First-principles data

According to DFT (PBEsol), As incorporated on the S sublattice in spinel CdAl2S4 (12.5% As) (remark: doubtful) has a net spin moment of the cell of 0.350 μB and a largest spin moment on one atom of 0.094 μB.
According to HSE06@PBE, Si substituting for Hf in SnHfO4 (Cmmm) (1 in 4) has a calculated widest gap near the Fermi level of 4.242 eV and a calculated gap between filled and empty levels of 4.242 eV.
According to DFT-LDA, a neutral vacancy on the Sb sublattice in Al3As2Sb (Imm2) (30-atom cell, from the pure elements) has a formation energy of 3.28 eV.
According to PET-OMAD-S (machine-learned potential), In8SbP3As4 (R3m) has a bulk modulus of 55 GPa.
According to PW91, the (1 1 0) facet of body-centered cubic Sr (6.6 Å film) has a work function of 2.58 eV. Experimentally, Sr (Fm-3m) has a work function of 2.74 eV (mean of literature values, surface cleanliness less certain).
According to DFT (PBEsol), the (001) surface of Pt2Mo-type VNi2 (Immm) (11.3 Å film) has a mean distance to the nearest neighbour of 2.473 Å, a distance between the film's outermost nuclei of 9.903 Å and a shortest distance between two atoms of 2.471 Å.
At the DFT (PBE) level, monoclinic InGaO3 (C2/m) (remark: doubtful: it includes the strain energy of another functional's geometry) shows a formation energy of -1.64 eV/atom.
At the PET-OMAD-S (machine-learned potential) level, In incorporated on the Zn sublattice (next to 4 S) in Zn2SSe (P-4m2) (1 in 16) shows a substitution energy of 1.10 eV.
At the DFT (PBE) level, a sheet of HfSSe (P3m1) (5 layers) (remark: doubtful) shows an ionization energy of 6.01 eV.
According to CHGNet 0.3.0 (machine-learned potential), the (0 0 1) facet of SnGeO4 (I4_1/a) (5.4 Å film) has a surface energy of 0.35 J/m2.
At the DFT (PBE) level, LaLuO2Cl2 (Imma) shows a density of 6.217 g/cm³, a mean distance to the nearest neighbour of 2.535 Å, a lattice constant a of 5.623 Å, a lattice constant b of 5.653 Å, a lattice constant c of 14.01 Å and a mean distance from La to its 4 nearest neighbours of 2.406 Å.
At the DFT (PBEsol) level, a freestanding sheet of Bi2InSbTe6 (remark: doubtful) shows an ionization energy of 5.08 eV.
At the PET-OMat-S (machine-learned potential) level, RuNiGe2 (Pmn2_1) shows a bulk modulus of 156 GPa.
According to optB88-vdW, a freestanding sheet of WSeS (P-3m1) (1 layer) (remark: doubtful) has an ionization energy of 5.40 eV.
According to MACE-MPA-0 (machine-learned potential), Hf6NbVN8 (P2/m) has a formation energy of -1.61 eV/atom.
At the DFT (r2SCAN) level, a (10-10)-oriented slab of TiS (about 8 Å thick, with Te for the outermost S) shows a work function of 4.02 eV.
According to DFT-LDA, the (1 0 0) facet of TiSiO4 (Cmmm) (15.6 Å film) has an ionization energy of 7.82 eV.
According to optB86b-vdW, a neutral N interstitial defect in TiNbC (P3m1) (27-atom cell, from the pure elements) (remark: doubtful: it includes the strain energy of another functional's geometry) has a formation energy of -3.75 eV.
According to DFT (PBEsol), the (1 0 0) facet of Si3C2Ge (I-4m2) (9.8 Å film) has a surface energy of 1.15 J/m2.
According to DFT (PBE), a neutral vacancy on the P sublattice in marcasite RuP2 (24-atom cell) (remark: doubtful) has a net spin moment of the cell of 0.316 μB and a largest spin moment on one atom of 0.040 μB.
According to DFT (PBE), the (0001) surface of ReFe3 (P63/mmc) (4.0 Å film) has a work function of 5.06 eV.
According to DFT (PBEsol), a freestanding sheet of Ga6SeS5 (remark: doubtful) has an electron affinity of 4.05 eV.
At the PBE+D3(BJ) level, Ta2MoReS4Te4 (Pm) shows an energy of mixing from Mo3ReS4Te4 and Ta3ReS4Te4 in the Pm structure of -24.35 meV/atom.
According to HSE06@PBE, the (10-10) facet of Li2HCl (R-3m) (4.8 Å film) has a calculated band gap of 4.50 eV.